First-principles data

Task: estimate the LAK ΔSCF on r2SCAN geometries result for the nearest metal to an H on metal at an O vacancy holding one H (charge +1) in amorphous phase of In-Ga-Zn-O with 3:1:1 cation stoichiometry (remark: not checked against measurements; a learned potential made the glass).
Answer: Ga 2p XPS BE shift variability between sites where the probed atom is Ga (1 SD, n = 4) 0.25 eV

Task: estimate the LAK ΔSCF on r2SCAN geometries result for a Zn atom (neighbours O at 1.87, 2.10, 2.21 and 2.30 Å; H at 1.67 Å; nearest metal Zn at 2.62 Å; 1.67 Å from the defect) at interstitial H (charge -1; as H on metal; nearest metals Zn at 1.7 Å, Zn at 1.7 Å, Zn at 2.4 Å, Zn at 2.5 Å and Zn at 3.0 Å) in a-InGaZnO<sub>4</sub> (cooling rate 270 K/ps) (remark: not checked against measurements; a learned potential made the glass; usually not the lowest form at this charge; without the cell's charged background, about 0.2 eV higher per unit of positive charge).
Answer: ΔE<sub>B</sub>(Zn 2p) with respect to the pristine-film Zn average -0.16 eV

Q: What does RPBE//r2SCAN+rVV10 give for the reaction Mo(cht)(CO)3 → Mo(cht)(CO)2* + CO* (Mo(cht)(CO)3 = tricarbonyl(cycloheptatriene)molybdenum) on clean (111) facet of Cu (0.88 nm² surface unit cell) (remark: not checked against measurements)?
A: The reaction energy with the products still adsorbed and the surface annealed, referenced to the separated reactants is 0.84 eV.

Q: What does ωB97M-V//ωB97X-D3(BJ) give for gaseous InMe(OH)2 (name: dihydroxo(methyl)indium)?
A: The O 2p contribution to the hole orbital after ionisation without geometry relaxation is 95 % and the RMS radius of the orbital vacated by vertical ionization is 1.9 angstrom.

Task: estimate the DD-r2SCAN result for V<sub>O</sub> in monoclinic hafnium(IV) oxide (3-fold Hf-coordinated O site, mean distance 2.08 Å, total magnetic moment 0 μB for q = +2 and 1 μB for q = +1) (remark: such values missed their lab check).
Answer: emission FWHM at 0 K for electron capture in charge state +2 0.51 eV

Task: estimate the rev-vdW-DF2 result for AlH<sub>3</sub>Cl adsorbed on the Al-terminated Al<sub>3</sub>Ti(110) surface (remark: some starts fell apart, so it may be short-lived).
Answer: Bader net charge Q<sub>ads</sub> -1.78 e, work function shift on adsorption at 1 adsorbate per 1.4 nm² 0.36 eV and upper end of the adsorbate's harmonic vibrational spectrum 1306 cm^-1

Q: What does RPA+rSE@PBEsol//r2SCAN+rVV10 give for NH<sub>3</sub> adsorption on fluorinated β-Ga<sub>2</sub>O<sub>3</sub>(010) (2.9 F_t and 8.7 F_br per nm²) (undissociated, 0.73 molecules/nm²) (remark: not checked against measurements; the surface is metastable, as it has a lower form; a bond of the surface opens)?
A: The adsorption energy (negative if bound) is -2.06 eV.

Q: What does HSE06 on r2SCAN geometries give for an O atom (neighbours Zn at 1.90 Å (which has 3 O), Zn at 1.96 Å (4 O), Zn at 1.97 Å (4 O), Zn at 2.19 Å (5 O); 3.84 Å from the defect) at an O vacancy holding one H (charge 0; as H on metal; the missing O was bonded to 2 In and 2 Zn; nearest metals Zn at 2.0 Å, In at 2.1 Å, In at 2.4 Å, Zn at 3.0 Å and Zn at 3.1 Å) in amorphous indium-zinc oxide (1:3 In:Zn) (remark: not checked against measurements; a learned potential made the glass; this form is never the stable one in HSE06)?
A: The ¹⁷O isotropic hyperfine coupling constant is -31.8 MHz, the smallest-magnitude principal component of the oxygen-17 hyperfine interaction is -20.3 MHz, the intermediate-magnitude principal value of the ¹⁷O hyperfine tensor is -20.6 MHz and the ¹⁷O hyperfine principal value (largest in magnitude) is -54.6 MHz.

Q: What does r2SCAN+rVV10 give for t-phase Hf<sub>0.5</sub>Zr<sub>0.5</sub>O<sub>2</sub> (P42/nmc) with 6.25% La (cation-site basis) and 1.56% compensating O vacancies (O-site basis) (+3% biaxial strain relative to the polar phase's (111) plane, lowest-energy orientation for this phase, one Hf<sub>15</sub>Zr<sub>15</sub>La<sub>2</sub>O<sub>63</sub> SQS cell) (remark: the tetragonal cell is distorted, and is tetragonal only on average)?
A: The ECN(O) is 3.3 and the mean interatomic distance from O to its bonded neighbors is 2.155 angstrom.

Q: What does r2SCAN-D4//PBE0-D3(BJ) give for the gas-phase reaction TeH(SMe) → TeH + SMe (remark: not checked against measurements; spin-orbit coupling is treated only roughly)?
A: The BDE_298 is 197.6 kJ mol⁻¹.

Task: estimate the HSE06 result for F on O's site next to a vacancy of Si in α-quartz SiO2 (P3221) (in its lowest form at each charge) (remark: depends on the cell's size; not checked against measurements).
Answer: defect relaxation volume in charge state -1 at E<sub>F</sub> = E<sub>VBM</sub> -2.1 Å^3, trace of the relaxation volume tensor for q = -1, E<sub>F</sub> at the CBM -19.0 Å^3, change in formation energy per unit tensile biaxial strain in the (001) plane for charge state -1 with the Fermi level at the valence band maximum -87 meV/%, dE_f/dε for uniaxial stress ∥ [100] (ε > 0 in tension, q = -1, E<sub>F</sub> = E<sub>VBM</sub>, min. over orientations) -71 meV/% and strain coefficient of the formation energy (tension positive) for uniaxial loading along [100] with free lateral relaxation, most positive over orientations, charge -1, Fermi level at E<sub>V</sub> -5 meV/%

Task: estimate the r2SCAN+rVV10 result for the reaction Zr-O + H2O → Zr-OH + H-O of one molecule with one Zr-O bond in amorphous ZrSiO4 (at one 2.12 Å bond picked as typical, with the attacked Zr bonded to 7 O, and the leaving O to 3 Zr at angles of 109° and 132° to the bond, in the product) (remark: a learned potential made the glass; other bonds change too; the attacked bond doesn't fully break).
Answer: distance between the attacked Zr and the leaving O 2.12 angstrom, Zr–O_mol distance at the attacked Zr 2.24 angstrom, distance of the transferred hydrogen atom from the molecule's oxygen atom 3.11 angstrom and r(leaving O···transferred H) 0.98 angstrom